Simulation summary

β-Si3N4(0001) with Cl and NH coverages of 6.0 and 6.0 nm⁻², reaction Mo(CO)6 → Mo(CO)5* + CO, surface cell area 1.50 nm², p = 10 Pa by transition-state theory on rev-vdW-DF2//r2SCAN+rVV10 (remark: this method missed its lab check on sticking probabilities) => activation energy of the reaction from the adsorbed state, from the local Arrhenius slope at 250 °C 1.55 eV, base-10 logarithm of the unimolecular rate constant from the adsorbed state in s⁻¹ at 250 °C -1.5, log10 k_r (reverse reaction, k_r in s⁻¹) at 250 °C 8.4, log10 of the reaction probability at 250 °C -16.1
amorphous Al2O3 surface bearing 7.2 OH groups per nm², reaction [C11H19O2]* + Mo(CO)6 → [C11H19O2]Mo(CO)5* + CO at a full inhibitor layer of 2,2,6,6-tetramethyl-3,5-heptanedione (enol) (bound by Hthd + OH* → C11H19O2* + H2O; 1.8 per nm²), surface cell area 1.11 nm², p = 10 Pa by transition-state theory on optB88-vdW//r2SCAN+rVV10 (remark: not checked against measurements; one patch of a glass that a learned potential made; the slab has a lower form; with estimated vibrations) => activation energy of the reaction from the adsorbed state, from the local Arrhenius slope at 250 °C 1.92 eV, base-10 logarithm of the unimolecular rate constant from the adsorbed state in s⁻¹ at 250 °C -6.3, log10 k_r (reverse reaction, k_r in s⁻¹) at 250 °C 6.7, log10 of the reaction probability at 250 °C -18.6
clean Mo(110), reaction SiH3(NiPr2) → SiH2(NiPr2)* + H* (SiH3(NiPr2) = (diisopropylamino)silane) at a full inhibitor layer of aniline (bound by aniline → C6H6N* + ½ H2; 2.6 per nm²), less one molecule per cell,, surface cell area 1.54 nm², p = 10 Pa by transition-state theory on rev-vdW-DF2//r2SCAN+rVV10 (remark: not checked against measurements; from a constrained structure, not a true saddle; the true top may be higher; with estimated vibrations) => activation energy of the reaction from the adsorbed state, from the local Arrhenius slope at 250 °C 0.25 eV, base-10 logarithm of the unimolecular rate constant from the adsorbed state in s⁻¹ at 250 °C 10.6, log10 of the reaction probability at 250 °C 0.0
clean W(110), reaction Mo(CO)6 → Mo(CO)5* + CO* at a full inhibitor layer of pyridine (bound by pyridine → C5H4N* + ½ H2; 4.7 per nm²), less one molecule per cell,, surface cell area 1.48 nm², p = 10 Pa by transition-state theory on r2SCAN+rVV10 (remark: not checked against measurements; from a constrained structure, not a true saddle; other bonds change too; the inhibitors move aside, over an unknown barrier; the top may be a constrained point on the way into the layer; with estimated vibrations) => activation energy of the reaction from the adsorbed state, from the local Arrhenius slope at 250 °C 0.29 eV, log10 of the frequency factor for reaction of the adsorbed molecule in s⁻¹ at 250 °C 10.0, base-10 logarithm of the unimolecular rate constant from the adsorbed state in s⁻¹ at 250 °C 7.2, log10 k_r (reverse reaction, k_r in s⁻¹) at 250 °C -4.3, log10 of the reaction probability at 250 °C -1.7
bare Ru(0001), reaction Ru(EtCp)(dmpd) → C14H19Ru* + H* (by C-H scission; Ru(EtCp)(dmpd) = (2,4-dimethylpentadienyl)(ethylcyclopentadienyl)ruthenium) at a full inhibitor layer of butanethiol (bound by BuSH → C4H9S* + ½ H2; 5.7 per nm²), less one molecule per cell,, 1.57 nm² cell, gas at 10 Pa by transition-state theory on optB88-vdW//r2SCAN+rVV10 (remark: not checked against measurements; a higher saddle may lie on the way; with estimated vibrations) => activation energy of the reaction from the adsorbed state, from the local Arrhenius slope at 250 °C 2.50 eV, base-10 logarithm of the unimolecular rate constant from the adsorbed state in s⁻¹ at 250 °C -10.1, log10 k_r (reverse reaction, k_r in s⁻¹) at 250 °C 10.0, log10 of the reaction probability at 250 °C -22.2
amorphous HfO2 surface bearing 6.7 OH groups per nm², reaction O-H* + MoCl5 → O-MoCl4* + HCl at a full inhibitor layer of 3-hexyne (bound by hexyne + H* → C6H11*; 2.5 per nm²), less one molecule per cell,, surface cell area 1.19 nm², p = 10 Pa by transition-state theory on optB88-vdW//r2SCAN+rVV10 (remark: not checked against measurements; from a constrained structure, not a true saddle; one patch of a glass that a learned potential made; the true top may be higher; with estimated vibrations) => activation energy of the reaction from the adsorbed state, from the local Arrhenius slope at 400 °C 0.00 eV, base-10 logarithm of the unimolecular rate constant from the adsorbed state in s⁻¹ at 400 °C 12.9, log10 of the reaction probability at 400 °C 0.0
clean TiN(100), reaction MoCl5 → MoCl4* + Cl* at a full inhibitor layer of trimethoxy(phenyl)silane (bound by SiPh(OMe)3 → SiC8H11O2* + CH3O*; 1.1 per nm²), surface cell area 1.78 nm², p = 10 Pa by transition-state theory on optB88-vdW//r2SCAN+rVV10 (remark: not checked against measurements; its electronic state is in doubt; with estimated vibrations) => activation energy of the reaction from the adsorbed state, from the local Arrhenius slope at 400 °C 0.95 eV, base-10 logarithm of the unimolecular rate constant from the adsorbed state in s⁻¹ at 400 °C 6.1, log10 k_r (reverse reaction, k_r in s⁻¹) at 400 °C 8.6, log10 of the forward turnover frequency in s⁻¹ at 400 °C, neglecting the reverse reaction 4.1
amorphous Ta2O5 surface bearing 4.7 OH groups per nm², reaction O-H* + Ru(EtCp)(NC4H4) → O-Ru(EtCp)* + pyrrole (Ru(EtCp)(NC4H4) = (ethylcyclopentadienyl)(pyrrolyl)ruthenium), surface cell area 1.27 nm², p = 10 Pa by transition-state theory on optB88-vdW//r2SCAN+rVV10 (remark: r2SCAN+rVV10 missed its lab check on sticking probabilities; a lower path may exist; one patch of a glass that a learned potential made; the slab has a lower form) => activation energy of the reaction from the adsorbed state, from the local Arrhenius slope at 250 °C 1.18 eV, base-10 logarithm of the unimolecular rate constant from the adsorbed state in s⁻¹ at 250 °C 1.7, log10 k_r (reverse reaction, k_r in s⁻¹) at 250 °C 9.4, log10 of the reaction probability at 250 °C -0.1
methylated amorphous SiO2 (a model of SiOCH), with 2.8 Si-CH3 and 1.4 OH per nm², reaction Ru(chd)(CO)3 → Ru(chd)(CO)2* + CO (Ru(chd)(CO)3 = tricarbonyl(1,3-cyclohexadiene)ruthenium), 1.45 nm² cell, gas at 10 Pa by transition-state theory on ωB97M-V//r2SCAN+rVV10 (remark: r2SCAN+rVV10 missed its lab check on sticking probabilities; one patch of a glass that a learned potential made; the slab may have a lower form; with estimated vibrations) => activation energy of the reaction from the adsorbed state, from the local Arrhenius slope at 250 °C 1.56 eV, base-10 logarithm of the unimolecular rate constant from the adsorbed state in s⁻¹ at 250 °C -2.1, log10 k_r (reverse reaction, k_r in s⁻¹) at 250 °C 7.5, log10 of the reaction probability at 250 °C -14.8
hydroxylated monoclinic ZrO2(-111), with 4.5 bridging OH per nm², reaction O-H* + Ru(EtCp)2 → O-Ru(EtCp)* + EtCpH (Ru(EtCp)2 = bis(ethylcyclopentadienyl)ruthenium) at a full inhibitor layer of butanethiol (bound by BuSH + OH* → C4H9S* + H2O; 3.0 per nm²), less one molecule per cell,, 1.33 nm² cell, gas at 10 Pa by transition-state theory on ωB97M-V//r2SCAN+rVV10 (remark: not checked against measurements; from a constrained structure, not a true saddle; with estimated vibrations) => activation energy of the reaction from the adsorbed state, from the local Arrhenius slope at 250 °C 2.79 eV, base-10 logarithm of the unimolecular rate constant from the adsorbed state in s⁻¹ at 250 °C -14.4, log10 of the reaction probability at 250 °C -22.1
amorphous TiO2 surface bearing 4.1 OH groups per nm², reaction O-H* + Hf(NO3)4 → O-Hf(NO3)3* + HNO3, surface cell area 1.46 nm², p = 10 Pa by transition-state theory on ωB97M-V//r2SCAN+rVV10 (remark: r2SCAN+rVV10 missed its lab check on sticking probabilities; one patch of a glass that a learned potential made) => activation energy of the reaction from the adsorbed state, from the local Arrhenius slope at 250 °C 0.82 eV, base-10 logarithm of the unimolecular rate constant from the adsorbed state in s⁻¹ at 250 °C 5.6, log10 k_r (reverse reaction, k_r in s⁻¹) at 250 °C 12.2, log10 of the reaction probability at 250 °C -0.4
bare C54-TiSi2(001), reaction Ru(tmm)(CO)3 → Ru(tmm)(CO)2* + CO* (Ru(tmm)(CO)3 = tricarbonyl(trimethylenemethane)ruthenium) at a full inhibitor layer of acetylacetone (enol) (bound by Hacac → C5H7O2* + H*; 2.6 per nm²), less one molecule per cell,, 1.57 nm² cell, gas at 10 Pa by transition-state theory on rev-vdW-DF2//r2SCAN+rVV10 (remark: not checked against measurements; from a constrained structure, not a true saddle; the inhibitors move aside, over an unknown barrier; the slab has a lower form; with estimated vibrations) => activation energy of the reaction from the adsorbed state, from the local Arrhenius slope at 250 °C 0.21 eV, base-10 logarithm of the unimolecular rate constant from the adsorbed state in s⁻¹ at 250 °C 11.1, log10 of the forward turnover frequency in s⁻¹ at 250 °C, neglecting the reverse reaction 4.2
clean Cu(111), reaction HfCpCl3 → Hf(C5H5)Cl2* + Cl* (HfCpCl3 = trichloro(cyclopentadienyl)hafnium) at a full inhibitor layer of acetylacetone (enol) (bound by Hacac → C5H7O2* + ½ H2; 2.7 per nm²), less one molecule per cell,, surface cell area 1.48 nm², p = 10 Pa by transition-state theory on optB88-vdW//r2SCAN+rVV10 (remark: not checked against measurements; the inhibitors move aside, over an unknown barrier; with estimated vibrations) => activation energy of the reaction from the adsorbed state, from the local Arrhenius slope at 250 °C 0.14 eV, base-10 logarithm of the unimolecular rate constant from the adsorbed state in s⁻¹ at 250 °C 11.7, log10 k_r (reverse reaction, k_r in s⁻¹) at 250 °C 11.1, log10 of the forward turnover frequency in s⁻¹ at 250 °C, neglecting the reverse reaction 4.1
clean Co(0001), reaction HfCl4 → HfCl3* + Cl* at a full inhibitor layer of bis(dimethylamino)dimethylsilane (bound by SiMe2(NMe2)2 → SiC6H17N2* + ½ H2; 0.7 per nm²), surface cell area 1.47 nm², p = 10 Pa by transition-state theory on optB88-vdW//r2SCAN+rVV10 (remark: not checked against measurements; with estimated vibrations) => activation energy of the reaction from the adsorbed state, from the local Arrhenius slope at 250 °C 0.26 eV, base-10 logarithm of the unimolecular rate constant from the adsorbed state in s⁻¹ at 250 °C 10.6, log10 k_r (reverse reaction, k_r in s⁻¹) at 250 °C 9.2, log10 of the forward turnover frequency in s⁻¹ at 250 °C, neglecting the reverse reaction 4.1
clean Pt(111), reaction Hf(NMe2)4 → C8H23HfN4* + H* (by C-H scission; Hf(NMe2)4 = tetrakis(dimethylamido)hafnium), surface cell area 1.07 nm², p = 10 Pa by transition-state theory on r2SCAN+rVV10 (remark: this method missed its lab check on sticking probabilities; its electronic state is in doubt) => activation energy of the reaction from the adsorbed state, from the local Arrhenius slope at 250 °C 0.62 eV, log10 of the frequency factor for reaction of the adsorbed molecule in s⁻¹ at 250 °C 13.9, base-10 logarithm of the unimolecular rate constant from the adsorbed state in s⁻¹ at 250 °C 7.9, log10 k_r (reverse reaction, k_r in s⁻¹) at 250 °C 8.3, log10 of the reaction probability at 250 °C 0.0
Si(100)-(2×1) with Cl-Si-Si-Cl surface dimers (one Cl per dimer atom), reaction Mo(CO)6 → Mo(CO)5* + CO, surface cell area 1.18 nm², p = 10 Pa by transition-state theory on rev-vdW-DF2//r2SCAN+rVV10 (remark: this method missed its lab check on sticking probabilities) => activation energy of the reaction from the adsorbed state, from the local Arrhenius slope at 250 °C 1.54 eV, base-10 logarithm of the unimolecular rate constant from the adsorbed state in s⁻¹ at 250 °C -1.3, log10 k_r (reverse reaction, k_r in s⁻¹) at 250 °C 7.7, log10 of the reaction probability at 250 °C -16.1